First-principles data

crystal, case, method, remark, result
"Mo(cht)(CO)₃-dosed a-HfO₂, 6.7 OH/nm², i.e. Mo(cht)(CO)₃ → Mo(cht)(CO)₂* + CO", "reaction Mo(cht)(CO)2* + H2 → MoH(cht)(CO)2* + H* (with that H on an atom that held the fragment, with further changes of bonds), 1.19 nm² periodic slab, gas held at 10 Pa", transition-state theory on r²SCAN+rVV10, not checked against measurements; one patch of a glass that a learned potential made; other bonds change too; the precursor's own reaction is doubtful; the reference surface relaxed to a lower form; the saddle may be that of another motion; the surface rearranged as it relaxed; with estimated vibrations, "log10(A / s⁻¹) for the reaction from the adsorbed state at 250 °C 11.4; lg(k/s⁻¹) for the reaction starting from the adsorbed state, 250 °C 2.2"
pristine (100) surface of TiN, "reaction Mo(CO)6 → Mo(CO)5* + CO* at a full inhibitor layer of pyrrole (bound by pyrrole → C4H4N* + ½ H2; 3.9 per nm²), cell footprint 1.78 nm²", optB88-vdW//r²SCAN+rVV10, "not checked against measurements; the inhibitors move aside, over an unknown barrier", ΔEr for forming the adsorbed products from the non-interacting reactants 0.22 eV